First-principles data

Pt (111), bare, reaction C4H10O3P* + H2O → BuPO3H2 + OH* at a full inhibitor layer of butylphosphonic acid (bound by BuPO3H2 → PC4H10O3* + ½ H2; 4.8 per nm²), 1.67 nm² periodic slab model by rev-vdW-DF2//r²SCAN+rVV10 (remark: r2SCAN+rVV10 missed its lab check on layers' densities and losses; other bonds change too) -> reaction energy (from the separated reactants to the separated products) 2.33 eV, desorption energy of the gaseous product 1.59 eV